Simulation summary

## indium zinc oxide (amorphous, 1 In per 5 Zn), In atom (neighbours O at 2.06, 2.14, 2.14 and 2.27 Å; H at 1.81 Å; nearest metal Zn at 3.00 Å; 1.81 Å from the defect) at an O vacancy holding one H (charge 0; as H on metal; the missing O was bonded to 3 In; nearest metals In at 2.1 Å, In at 2.2 Å, In at 2.8 Å, In at 3.5 Å and Zn at 3.6 Å)
HSE06 on r²SCAN geometries results
remark: not checked against measurements; a learned potential made the glass; it may ionize in a larger cell; this method's Ga and In couplings were 30 to 70% too small in two measured radicals; the isotropic part lacks core polarization; this form is never the stable one in HSE06
¹¹⁵In hyperfine tensor average (A_xx + A_yy + A_zz)/3: -31.4 MHz
principal value of A(¹¹⁵In) with the smallest magnitude: -19.4 MHz
middle eigenvalue of the In-115 hyperfine matrix (ordered by magnitude): -36.6 MHz
¹¹⁵In A-tensor principal value (largest by absolute value): -38.2 MHz

## amorphous In-Ga-Zn-O (In:Ga:Zn = 2:1:3), In atom (neighbours O at 2.11, 2.13, 2.18, 2.22, 2.27 and 2.36 Å; nearest metal In at 3.07 Å; 4.39 Å from the defect) at an O vacancy with one H 2.1 Å away (charge 0; as H on metal; the missing O was bonded to 2 In, 1 Ga and 1 Zn; the metals nearest to the vacant site are In at 1.7 Å, In at 1.8 Å, Ga at 2.5 Å, Zn at 2.6 Å and Zn at 3.2 Å)
LAK on r²SCAN geometries results
remark: not checked against measurements; a learned potential made the glass; the isotropic part lacks core polarization; this form is never the stable one in HSE06
¹¹⁵In hyperfine tensor average (A_xx + A_yy + A_zz)/3: -28.5 MHz
principal value of A(¹¹⁵In) with the smallest magnitude: -27.6 MHz
middle eigenvalue of the In-115 hyperfine matrix (ordered by magnitude): -28.6 MHz
¹¹⁵In A-tensor principal value (largest by absolute value): -29.1 MHz